rhombohedral NaCa3RuO6 in R-3c by r2SCAN => O c-axis RMS displacement at 298 K 0.078 Å, rms displacement of O perpendicular to c at 298 K 0.086 Å
BiIn2Te4 in P4/nnc by r2SCAN+SOC (remark: The undoped crystal's own electrons and holes change the coefficient by 10 μV/K or more up to 10¹⁸ per cm³ at 900 K, and the second set's often at heavier doping and lower temperature too. Those values hang on the gap, and on giving electrons and holes the same relaxation time. r2SCAN usually makes a gap too narrow. HSE06 gives these bands a gap of 1.17 eV) => number density of carriers of each sign without doping at 600 K 3e+16 per cm³, number density of carriers of each sign without doping at 900 K 1.2e+18 per cm³
Li3VO4·6H2O in R3 by r2SCAN => vib. free energy (50 K) 184 meV atom⁻¹, vib. free energy (100 K) 183 meV atom⁻¹, vib. free energy (200 K) 177 meV atom⁻¹, vib. free energy (298 K) 167 meV atom⁻¹, vib. free energy (600 K) 112 meV atom⁻¹, vib. free energy (1000 K) -2 meV atom⁻¹
rhombohedral MgCoF6 in R-3 by r2SCAN+U (remark: without LO-TO splitting) => maximum zone-center phonon frequency (no LO-TO splitting) 634 cm⁻¹
spinel zinc manganese oxide, at 600 K by r2SCAN+U => cubic-to-harmonic force ratio in percent at classical thermal displacements 23, four-phonon percentage of the total scattering rate of heat-carrying phonons 10, coherences' conductivity κC as a percentage of total lattice thermal conductivity 8
monoclinic Sr2TmTaO6 in P2_1/c by r2SCAN => mean vibrational wavenumber of the Sr sublattice 130 cm⁻¹, mean vibrational wavenumber of the Tm sublattice 151 cm⁻¹, mean vibrational wavenumber of the Ta sublattice 182 cm⁻¹, mean vibrational wavenumber of the O sublattice 400 cm⁻¹
hexagonal anhydrous calcium sulfate in P6_422 by r2SCAN => highest phonon frequency ω_max 1231 cm⁻¹, highest Γ-point LO phonon wavenumber 1231 cm⁻¹, phonon band centre 488 cm⁻¹, θD (from mean phonon frequency) 937 K, largest phonon band gap 337 cm⁻¹, zero-point vibrational energy 90.8 meV atom⁻¹
D022 TaAl3 in I4/mmm by r2SCAN => computed Eg 0.00 eV [measured: band gap 0 eV (metallic, no gap)]
tetragonal CdZnSi2P4 in I-4, holes by HSE06+SOC => thermopower at 300 K for a doping level of 1e+18 cm⁻³ 527 μV K⁻¹, thermopower at 300 K for a doping level of 1e+19 cm⁻³ 337 μV K⁻¹, thermopower at 300 K for a doping level of 1e+20 cm⁻³ 178 μV K⁻¹, thermopower at 300 K for a doping level of 1e+21 cm⁻³ 70 μV K⁻¹
TaN in P-62m by r2SCAN => average on-site force constant of Ta 429 N/m, average on-site force constant of N 318 N/m
orthorhombic lead tetraborate in Pmn2_1 by r2SCAN (remark: signs depend on the cell's orientation) => piezoelectric matrix element e15 (stress-charge form) 0.45 C/m2, piezoelectric matrix element e24 (stress-charge form) 0.49 C/m2, piezoelectric matrix element e31 (stress-charge form) 1.01 C/m2, piezoelectric matrix element e32 (stress-charge form) 1.03 C/m2, piezoelectric matrix element e33 (stress-charge form) 0.29 C/m2
trigonal In2VTe4 in P-3m1 by r2SCAN+rVV10 => constant-volume specific heat capacity at 298 K 0.213 J/g·K
trigonal In2CrTe4 in P-3m1, at 300 K by r2SCAN+rVV10 (remark: metallic, and in good metals electrons carry most of the heat; the lattice part leaves out scattering by electrons, so may be too high) => lattice thermal conductivity 3.3 W/(m K), isotope-pure lattice thermal conductivity (LTC) 3.4 W/(m K), polycrystalline lattice thermal conductivity (100 nm grain size) 2.2 W/(m K), thermal diffusivity α (lattice only) 2.7 mm²/s, CV 1.22 MJ/(m³ K), Cv-weighted anharmonic phonon linewidth as % of frequency 2.2
MgAl6O10 in Cm by r2SCAN (remark: signs depend on the cell's orientation) => SHG coefficient d33 0.06 pm/V, SHG coefficient d31 0.02 pm/V, SHG coefficient d13 0.02 pm/V, SHG coefficient d32 0.01 pm/V, SHG coefficient d12 -0.01 pm/V, SHG coefficient d11 0.00 pm/V
tetragonal AuGaSe2 in P4_2/m by r2SCAN+rVV10 => dω/dP of the highest-frequency phonon 2.9 cm-1/GPa, Grueneisen coefficient of the highest-lying vibrational mode 0.15, min. Grüneisen γ (modes ≥ 50 cm-1) -1.0, bulk modulus B 15 GPa
CuPt-ordered InGaP2 in R3m, P 2p3/2 core level by HSE06 => core-level-to-VBM binding energy difference 128.00 eV
trigonal Cu2ScAlO4 in P-3m1 by r2SCAN => O c-axis RMS displacement at 298 K 0.065 Å, rms displacement of O perpendicular to c at 298 K 0.076 Å
GeP2Se6 in R3 by r2SCAN+rVV10 and r2SCAN => electron polaron coupling constant α 0.357, Eb (electron polaron) 7.9 meV, effective mass of the electron polaron 0.21 m0, hole Fröhlich coupling constant 0.953, hole polaron binding energy 21 meV, effective mass of the hole polaron 1.5 m0
orthorhombic MgBeO2 in Pna2_1 by r2SCAN => wavenumber of the most intense infrared band 719 cm⁻¹, integrated molar absorption coefficient of the strongest IR band 446 km/mol, total infrared intensity 2797 km/mol, highest longitudinal-optic (LO) polar mode frequency 957 cm⁻¹
orthorhombic copper tetraborate in Cmcm by r2SCAN and HSE06 => high-frequency dielectric constant 3.23, ε_ion 4.01, refraction index 1.80, birefringence magnitude 0.087, normal-incidence reflectance below the band gap 0.081, αe 9.09 Å³ per formula unit
orthorhombic BaAu2SiTe4 in I222 by HSE06 => high-frequency dielectric constant 8.12, refraction index 2.85, birefringence magnitude 0.409, normal-incidence reflectance below the band gap 0.231, αe 43.6 Å³ per formula unit
orthorhombic NaH2PO4·2H2O in P2_12_12_1 by r2SCAN => highest phonon frequency ω_max 3722 cm⁻¹, highest Γ-point LO phonon wavenumber 3722 cm⁻¹, phonon band centre 962 cm⁻¹, θD (from mean phonon frequency) 1846 K, largest phonon band gap 932 cm⁻¹, zero-point vibrational energy 178.9 meV atom⁻¹
Ba3SrZn2W2O12 in R3m by HSE06 => high-frequency dielectric constant 4.28, refraction index 2.07, birefringence magnitude 0.001, normal-incidence reflectance below the band gap 0.121, αe 32.9 Å³ per formula unit
orthorhombic BaMgTe2O7 in Ama2 by r2SCAN => average on-site force constant of Ba 87 N/m, average on-site force constant of Mg 179 N/m, average on-site force constant of Te 591 N/m, average on-site force constant of O 220 N/m